Simulation summary

Task: estimate the DFT (PBE) result for a freestanding sheet of MoWSe4.
Answer: ionization potential 5.2 eV

Task: estimate the DFT (PBEsol) result for BAsO4 (I-4) (on the lattice of BPO4).
Answer: total (electronic + ionic) dielectric constant 6